Simulation summary

compound & symmetry & theory & remark & average electron effective mass [m₀] \\
\hline
AgYPbS$_{2}$Se & Cmcm & r²SCAN & - & 0.46 \\
TlCsGeCl$_{5}$Br & Imm2 & MVS & - & 0.59 \\
Na2In3Br2Cl3 & Cm & r2SCAN+SOC & doubtful & 0.46 \\
SiC$_{3}$N$_{4}$ & Pm & GGA-PBEsol & - & 0.75 \\
Au$_{3}$RbTe$_{2}$ & P$\bar{3}$m1 & r²SCAN & doubtful: two programs disagree under PBEsol & 0.72 \\
LuNbO4 & Cmcm & MVS & - & 0.97 \\
YInGaAlAs4 & Pm & DFT-LDA & - & 0.09 \\
RhYLiSb & F$\bar{4}$3m & GGA-PBEsol & - & 0.40 \\
AgH3N3C3O3Cl & R3m & OFR2 & doubtful & 3.80 \\
PbTiBa$_{2}$O$_{6}$ & Fm$\bar{3}$m & rSCAN & - & 0.37 \\
K2NbBiO6 & Fm-3m & r²SCAN & - & 0.25 \\
ScCsS$_{2}$ & P6$_{3}$/mmc & r²SCAN & - & 0.57 \\
Al$_{4}$NP$_{3}$ & P$\bar{4}$m2 & r²SCAN & - & 0.28 \\
Zn$_{4}$SeS$_{3}$Br$_{4}$ & P1 & GGA-PBEsol & - & 0.38 \\
ZnCdMg$_{6}$S$_{8}$ & P4/mmm & r2SCAN+D4 & - & 0.20 \\
HgCd$_{3}$Mg$_{2}$Se$_{6}$ & P3m1 & r²SCAN & - & 0.11 \\